Simulation summary

Compound	Case	Theory	Remark	Result
amorphous InGaZnO4	interstitial B, mean over sites	hybrid DFT (HSE06)	this method failed its lab check; a learned potential made the glass; only 1 of 6 sites gave a value	transition level above valence band (+3/+1) 2.88 eV; transition level below conduction band (+3/+1) -0.09 eV
amorphous aluminum-hafnium-oxygen (25 at.% Al, 12.5 at.% Hf and 62.5 at.% O)	lithium interstitial (Li$_\text{i}$), mean over sites	DFT (r2SCAN)	the same calculation in HSE06 failed its lab check; a learned potential made the glass	transition level above valence band (+1/0) 4.10 eV
amorphous zirconium-oxygen (33.3 at.% Zr and 66.7 at.% O)	aluminum interstitial (Al$_\text{i}$), mean over sites	hybrid DFT (HSE06)	this method failed its lab check; a learned potential made the glass	transition level above valence band (+2/+1) 3.98 eV; transition level below conduction band (+2/+1) 1.22 eV; transition level above valence band (+3/+1) 4.15 eV; transition level below conduction band (+3/+1) 1.06 eV